Calculated properties

compound, case, theory, remark, result
amorphous InGaZnO₄, "H atom (of a hydroxyl; nearest O at 0.975 and 2.10 Å; its O has In at 2.15 Å (which has 6 O), Zn at 2.25 Å (5 O), In at 2.31 Å (6 O)) at interstitial H (charge -1; as a hydroxyl; nearest metals Ga at 2.7 Å, In at 2.8 Å, In at 2.8 Å, Zn at 2.9 Å and In at 2.9 Å)", LAK on r2SCAN geometries, "such values missed their lab check, which had only other elements; a learned potential made the glass; it may ionize in a larger cell; metals trap two of the electrons, and in HSE06 such forms are almost never as stable as charge +1", ²H C_Q 0.265 MHz; asymmetry parameter η of the electric field gradient tensor 0.03
dried a-SiO₂ slab with a free OH coverage of 1.4 nm⁻² and strained Si exposed at the surface, "surface Si atom (bonded to 3 O, and to Cl of the adsorbate; 1.2 Å below the adsorbate-free surface's top heavy atom) beside reacted AlCl3 (split into AlCl2 (on O) and Cl (on Si)), surface concentration Γ = 0.69 nm⁻²", r2SCAN+rVV10, "one small patch, and a learned potential made the glass; the surface is metastable, as it has a lower form; other products may be lower", distance from Si to its nearest bonded O neighbour 1.62 Å; maximum bond distance r_max(Si–O) 1.65 Å; bond length between surface Si and adsorbate Cl 2.02 Å